{"formula": "scandium digermanate", "sg": "P2_1/c", "xc": "HSE06", "calculated E_g^dir [eV]": 5.81, "calculated fundamental gap including spin–orbit effects [eV]": 5.74}